DFT results

At the r2SCAN+rVV10 level, an isolated H adatom on the bare TiC(100) surface shows a distance to the nearest C atom (at the easiest hop's saddle) of 1.63 Å, a height above the clean surface's outermost atom (at the easiest hop's saddle) of 0.71 Å, a Bader charge (at the easiest hop's saddle) of -0.08 e and a magnitude of its Hirshfeld spin moment (at the easiest hop's saddle) of 0.00 μB.
According to r2SCAN+rVV10, an isolated Ti adatom on the bare TaC(100) surface (remark: functionals disagree on its spin) has a distance to the nearest C atom (at the easiest hop's saddle) of 1.99 Å, a height above the clean surface's outermost atom (at the easiest hop's saddle) of 1.81 Å, a Bader charge (at the easiest hop's saddle) of 0.79 e and a magnitude of its Hirshfeld spin moment (at the easiest hop's saddle) of 0.65 μB.